Simulation summary

gas-phase dissociative electron attachment e⁻ + SiEt(NMe2) → Si(NMe2) + C2H5⁻ by B2GP-PLYP-D3(BJ)//ωB97X-D3(BJ) (remark: not checked against measurements) => thermochemical threshold energy at 0 K 3.13 eV
the gas-phase dissociative ionization e⁻ + RuHF → RuF + H⁺ + 2 e⁻ by ωB97M-V//ωB97X-D3(BJ) (remark: not checked against measurements; unsure, as CCSD(T) disagrees; a ground state's spin is unsure) => thermochemical threshold energy at 0 K 16.00 eV
e + CBr3I → Br + CBr2I+ + 2e (dissociative ionization, gas phase) by ωB97M-V//ωB97X-D3(BJ) => thermochemical threshold energy at 0 K 9.88 eV
e + PtBr(CO)2 → CO + PtBr(CO)+ + 2e (dissociative ionization, gas phase) by PBE0-D3(BJ)//ωB97X-D3(BJ) (remark: not checked against measurements) => thermochemical threshold energy at 0 K 10.82 eV